Computed values

Within DD-PBE0 on HSE06 geometries, copper incorporated on the titanium sublattice in anatase titanium(IV) oxide (spin-3/2 center with charge 0 and roughly C_2v symmetry) (remark: a lower, rearranged state exists) is found to have a net spin on all the Cu atoms of 1.04 electrons, a net spin on all the O atoms of 1.97 electrons and a net spin on all the Ti atoms of -0.01 electrons.
Copper incorporated on the hafnium sublattice in ordered Hf0.5Zr0.5O2 (space group Pc) (polar orthorhombic phase, alternating Hf/Zr (001) layers, charge state 0, S = 3/2, approximately C1 symmetry) was studied in PBEsol on HSE06 geometries (remark: a lower, rearranged state exists), where its net spin on all the Cu atoms equals 0.89 electrons, its net spin on all the Hf atoms equals 0.00 electrons, its net spin on all the O atoms equals 2.11 electrons and its net spin on all the Zr atoms equals 0.00 electrons.